PBEsol run on Y2Cr3FeCo2C2 (Fmmm) (remark: not the ground state) finished: atomic volume = 12.3 A^3/atom